Computed values

| Formula | Symmetry | Case | Functional | Remark | Result |
|---|---|---|---|---|---|
| NH-functionalized TiN(111) with all sites of the next N plane taken by NH | - | reaction N-H* + MoCl5 → N-MoCl4* + HCl, 0.93 nm² periodic slab, gas held at 10 Pa | transition-state theory on rev-vdW-DF2//r²SCAN+rVV10 | this method missed its lab check on sticking probabilities; a lower path may exist; crowded by its periodic images; the adsorbed molecule is an ion | log10 of the net rate per site in s⁻¹ at 150 °C, ignoring competing reactions -5.6; log10 of the net rate per site in s⁻¹ at 250 °C, ignoring competing reactions -2.3; log10 of the net rate per site in s⁻¹ at 350 °C, ignoring competing reactions 0.0; log10 of the net rate per site in s⁻¹ at 450 °C, ignoring competing reactions 1.1 |
| SiO2 layer on the (001) surface of silicon | - | Si atom (bonded to 4 O at 1.60 to 1.62 Å; 5.6 Å into the amorphous SiO2 from the interface) (the lower in binding energy of 2 such) in a stack | r²SCAN ΔSCF on HSE06 geometries | atoms' shifts narrowly missed their lab check; one small model of the interface; the frozen core made Si's shifts 12% too large in test molecules; includes this model's interface dipole | ΔE_B(Si 2p) referenced to the average line position inside the silicon 4.05 eV |
| coincidence interface of Ru(0001) with Si-terminated 3C-SiC(111) | - | 4:3 heterointerface supercell, azimuthal angle 30°, misfit strain of 1.4% and 1.4% accommodated in SiC | DFT (PBEsol) | the same calculation in r2SCAN missed its lab check; an idealized interface; its electronic or magnetic state is unsure | interfacial work of adhesion 4.55 J m⁻² |
| TiAl3 (titanium trialuminide) | I4/mmm | Pd diffusion by exchange with a vacancy, at an Al lattice site with a paired Al vacancy, rich limits bounded by the pure elements or by spontaneously forming vacancies, no competing compounds included | optB86b-vdW on r²SCAN geometries | the same calculation in r2SCAN missed its lab check; diffusion in real samples may be far faster | Ti-rich activation energy for diffusion via equilibrium vacancies 2.82 eV; Al-rich activation energy for diffusion via equilibrium vacancies 3.36 eV |
| N occupying the oxygen site in amorphous 1:3:2 In-Ga-Zn oxide | - | - | HSE06 hybrid DFT | a learned potential made the glass; not checked against measurements, and a related check on crystals missed; a single hole may be bound too weakly | standard deviation over sites of the effective correlation energy U 0.67 eV |
| a-SiN:H with 20 at.% H (Si44N62H26 model) | - | reaction Si-N + H2S → Si-SH + H-N of one molecule with one Si-N bond, at one 1.77 Å bond picked as typical, with the attacked Si bonded to 1 H and 3 N, and the leaving N to 3 Si at angles of 106° and 126° to the bond, in the product | r²SCAN+rVV10 | the glass is a bond-switching model; other bonds change too | q_Bader(attacked Si) 2.88 e; q_Bader(leaving N) -2.00 e; QTAIM charge of the molecule's S atom -0.54 e; Bader charge on the transferred H atom 0.46 e |
| InMe3 adsorbed on aminated monoclinic HfO2(001), with 3.8 bridging NH2 and 3.8 bridging OH per nm² | - | coverage 0.95 per nm², intact | r²SCAN+rVV10 | not checked against measurements; the surface is metastable, as it has a lower form | electronic adsorption energy ΔE_ads, exothermic negative -1.17 eV |
| hydroxylated monoclinic ZrO2(-111) (4.5 bridging OH per nm²) with adsorbed MoOCl4 | - | molecular adsorbate, areal density 0.75 nm⁻² | HSE06-D3//r²SCAN+rVV10 | not checked against measurements; a bond of the surface opens | electronic adsorption energy ΔE_ads, exothermic negative -2.78 eV |
| reaction MoH(Cp)* → MoH* + (Cp)* on Mo(321) | - | - | harmonic transition-state theory on optB88-vdW//rev-vdW-DF2 | the same calculation in rev-vdW-DF2 missed its lab check on barriers; only an estimate, as no saddle converged | log10(k_f/s⁻¹) at 200 °C -0.3; log10(k_f/s⁻¹) at 300 °C 2.1; log10(k_f/s⁻¹) at 400 °C 3.7; common logarithm of the rate constant of the back reaction in s⁻¹ per site, at 300 °C and unit coverages -0.9 |
| CClI + F⁻ channel of DEA to gaseous CFClI | - | - | ωB97M-V//ωB97X-D3(BJ) | not checked against measurements | thermodynamic energy threshold E_thr at 0 K 0.96 eV |
| rearranged form of amorphous SiO2 with OH | - | recoil ejection of O from the surface, single trajectory, O bonded to 2 Si atoms of the slab and 1.59 Å lower than the highest atom, given 12.58 eV of kinetic energy along the outward normal, 1.45 nm² supercell, T = 0 K | r²SCAN molecular dynamics | a learned potential made the glass | maximum force opposing ejection of the O atom 7.50 eV/Å; outward normal displacement of O at peak force 0.89 Å; polar emission angle as the O comes clear of the surface 25 degrees; in-plane kinetic energy of O on leaving the surface 0.26 eV; slab kinetic energy as the O atom clears the surface 1.49 eV; maximum displacement magnitude among slab atoms when the O recoil has just cleared the surface 1.79 Å |
| c-silicon | - | C hopping between interstitial positions, path: the lowest for long-range travel, charge 0 | HSE06 hybrid DFT | the same calculation in r2SCAN missed its lab check | lowest eigenvalue of the saddle-point elastic dipole tensor relative to the orientation-averaged ground state (positive for lattice expansion) -13.2 eV; second-largest eigenvalue of the migration dipole tensor P_sad − ⟨P_gs⟩, ground state averaged over its orientations, positive sign for dilation -0.3 eV; maximum eigenvalue of the elastic dipole difference P_saddle − ⟨P_gs⟩, with ⟨ ⟩ the average over orientations (positive = expansive) 4.0 eV |
| tungstenite (tungsten disulfide) | P63/mmc | Ce dopant on a W site | DD-RSH-CAM | - | nearest-neighbour Ce–S distance, charge state 0 2.58 Å; off-center displacement of Ce (charge state 0) 0.02 Å; nearest-neighbour Ce–S distance, charge state -1 2.59 Å; off-center displacement of Ce (charge state -1) 0.01 Å |
| isolated neutral Cl–Hf diatomic system | - | state: lowest found, energy reference: free atoms | scalar-relativistic r²SCAN | not checked against measurements; lacks spin-orbit coupling, which matters here | pair potential V(r) at r = 1.6 Å 5.778 eV; pair potential V(r) at r = 1.8 Å -1.228 eV; pair potential V(r) at r = 2 Å -4.146 eV |
| L12 ZrPt3 | - | r2SCAN-optimized geometry | r2SCAN meta-GGA | - | ballistic conductance per unit area across the (001) plane 0.110 ×10¹⁵ S/m²; ballistic conductance per unit area across the (110) plane 0.121 ×10¹⁵ S/m²; ballistic conductance per unit area across the (111) plane 0.125 ×10¹⁵ S/m² |
| interstitial O in a stack of orthorhombic Hf0.5Zr0.5O2 between W(001) electrodes | - | 1.9 Å from the electrode's outer plane at interface 1, 7.5×10¹³ per cm² | r2SCAN meta-GGA | one site in one model | Bader electrons gained by the electrode from the defect -0.92; shortest interatomic distance from the O atom to a bonded neighbor, Hf 2.03 Å; net Bader charge of the O atom -1.35 e |
| reaction NiCp2* → Ni(Cp)* + (Cp)* on Ni/Si-terminated NiSi(111) | - | - | harmonic transition-state theory on r²SCAN+rVV10//rev-vdW-DF2 | the same calculation in rev-vdW-DF2 missed its lab check on barriers; the saddle has no imaginary mode on a rigid slab; the saddle is mainly another motion than the bond's breaking | log10(k_f/s⁻¹) at 200 °C -2.2; log10(k_f/s⁻¹) at 300 °C 0.5; log10(k_f/s⁻¹) at 400 °C 2.4; common logarithm of the rate constant of the back reaction in s⁻¹ per site, at 300 °C and unit coverages -24.5; log10 of the fraction of gas-phase collisions with the surface that lead to reaction at 300 °C -3.3 |
| gaseous IrBr3⁻ | - | doublet, anion of: iridium tribromide | PBE0-D3(BJ)//ωB97X-D3(BJ) | a ground state's spin is unsure | electronic energy of the S = 3/2 state relative to the S = 1/2 state 0.03 eV |
| a Si vacancy near the interface of SiO2 on 4H-SiC(11-20) | - | 2.3 Å into the 4H-SiC from interface 1 | HSE06 hybrid DFT | one site in one model; the defect moves or rebonds away from this site; this method missed its lab check | (+2/+1) charge transition level above the VBM of 4H-SiC 1.10 eV; (-1/-2) charge transition level above the VBM of 4H-SiC 2.92 eV |
| free-standing (110) film of 11 cation layers cut from zinc blende (F-43m) ZnO | - | Miller indices referred to a 4.5 × 4.5 × 4.5 Å cell, clean surface | one-shot HSE06 on r²SCAN+rVV10 orbitals and geometries | not checked against measurements | surface energy (mean of both faces) 1.03 J m⁻²; E − E_bulk(wurtzite, P63mc) 193.2 meV per cation; energy of the crystal that it was cut from relative to the bulk wurtzite (P63mc) phase 22.6 meV per cation |
| aqueous half-reaction [RuF(OH)(H2O)4]²⁺ + e⁻ ⇌ [RuF(OH)(H2O)4]⁺ | - | - | PBE0-D3(BJ)/SMD//B3LYP-D4 with no outer waters and a literature proton hydration energy | the same calculation in ωB97M-V/SMD missed its lab check; the method's mean absolute error on like measurements is 0.38 V | standard-state reduction potential referenced to SHE 1.34 V |
| Al2O3 (amorphous, 7.2 surface OH per nm²) | - | C atom (bonded to 3 H and N; one of 6 alike) of intact adsorbed SiH(NMe2)3, adsorbate coverage of 0.90 per nm² | r²SCAN+rVV10 | one small patch, and a learned potential made the glass; the surface is metastable, as it has a lower form | distance from C to its nearest bonded H neighbour 1.09 Å; d_max(C–H) 1.10 Å; bonded C–N distance 1.48 Å; height above the topmost non-hydrogen atom of the adsorbate-free surface 0.4 Å |
| reaction Al(MeCp)Cl* → Al(MeCp)* + Cl* on Al/Sc-terminated Al3Sc(111) | - | - | RPBE//rev-vdW-DF2 | this method puts whole depositions too far uphill | ΔE_r (each adsorbed species calculated separately) -0.40 eV |
| the gas-phase dissociative electron attachment e⁻ + SbS → Sb⁻ + S | - | - | r²SCAN-D4//ωB97X-D3(BJ) | not checked against measurements | thermodynamic energy threshold E_thr at 0 K 2.64 eV |
| monolayer WS2 on a polar monolayer of CuGaP2Se6 | - | 2×2 on 1×1 cells, the polar layer strained to fit, the polar layer's dipole towards WS2, which lies on its side with the Cu | HSE06-D3(BJ) on r²SCAN+rVV10 geometries | not checked against measurements | electrostatic potential step ΔV (upper minus lower vacuum) 0.330 V |
| the gas-phase dissociation Bi(NMe2) → Bi + NMe2 | - | - | r²SCAN-D4//ωB97X-D3(BJ) | not checked against measurements; a ground state's spin is unsure | energy required to break the bond at T = 0 K 1.44 eV |
| F-doped 180° (010) domain wall (F on the O site) in the polar orthorhombic Pca2_1 phase of Hf0.5Zr0.5O2 | - | with the tetragonal pattern reversed and the polar layers in register, which is locally Pbca, cations ordered in planes that alternate along c, charge +1, defect at (0.25, 0.25, 0.25) of the non-polar parent's cell, 4-fold O site, one defect per 53 Å² of wall | r²SCAN+rVV10 | not checked against measurements; uncorrected for its images' field, which can attract the wall | defect binding energy at the domain wall, where positive values favour binding 0.000 eV; abs(ΔE) between the two domains 0.013 eV |
| isolated neutral H–Bi diatomic system | - | lowest-energy electronic state found | scalar-relativistic r²SCAN | - | E_HOMO at R = 0.3 Å -5.51 eV; E_HOMO at R = 0.35 Å -5.59 eV; E_HOMO at R = 0.4 Å -5.63 eV; E_HOMO at R = 0.45 Å -5.65 eV; E_HOMO at R = 0.5 Å -5.65 eV; E_HOMO at R = 0.6 Å -5.70 eV |
| HI on Si-terminated CoSi2(111) | - | - | rev-vdW-DF2 | some starts fell apart, so it may be short-lived | ΔZPE_ads 0.03 eV; net adsorbate charge (Bader partitioning of the electron density) -0.02 e; ΔΦ upon adsorption (1 adsorbate per 1.12 nm²) -0.18 eV; highest harmonic vibrational frequency of the adsorbate 2077 cm⁻¹ |
| gas-phase dissociative ionization e⁻ + LaCl2(SMe) → LaCl(SMe) + Cl⁺ + 2 e⁻ | - | - | r²SCAN-D4//ωB97X-D3(BJ) | not checked against measurements | thermodynamic energy threshold E_thr at 0 K 18.34 eV |
| free-standing rock-salt (Fm-3m) MgO(110) slab with 10 cation layers | - | 2×2 cell, with 2 × (O replaced by 2 F) on each face per 50 Å² cell | one-shot HSE06 on r²SCAN+rVV10 orbitals and geometries | not checked against measurements; the k-mesh can miss a band edge | electron affinity from the bulk CBM, averaged over both surfaces 1.85 eV |
| acid dissociation [Ce(OH)(H2O)8]²⁺ ⇌ [Ce(OH)2(H2O)5]⁺ + 2 H2O + H⁺ in water | - | - | ωB97M-V/SMD//B3LYP-D4 with 12 explicit outer waters | this method missed its lab check; the method's mean absolute error on like measurements is 1.6 log units | acid dissociation exponent at 25 °C 8.9; standard-state reaction Gibbs free energy (25 °C) 50.6 kJ mol⁻¹ |